{"formula": "Cs2Pb(SeO3)2", "sg": "R-3m", "xc": "r2SCAN", "m_e* [mₑ]": 0.48}
{"formula": "tetragonal Ag2WSe4", "sg": "No. 121", "xc": "r2SCAN+rVV10", "m_e* [mₑ]": 1.60}
{"formula": "orthorhombic WMoTe4", "sg": "No. 35", "xc": "r2SCAN+rVV10", "m_e* [mₑ]": 0.73}
{"formula": "CsRh(HF2)F4", "sg": "P-1", "xc": "r2SCAN", "m_e* [mₑ]": 30.00}
{"formula": "C12H19NO3", "sg": "P1", "xc": "r2SCAN+rVV10", "m_e* [mₑ]": 8.00}
{"formula": "trigonal TlTaO3", "sg": "No. 163", "xc": "r2SCAN+rVV10", "m_e* [mₑ]": 0.52}
{"formula": "monoclinic NaYSn2Cl8", "sg": "No. 10", "xc": "r2SCAN+rVV10", "m_e* [mₑ]": 0.86}
{"formula": "monoclinic C8H8CdN4S2", "sg": "No. 15", "xc": "r2SCAN+rVV10", "m_e* [mₑ]": 1.50}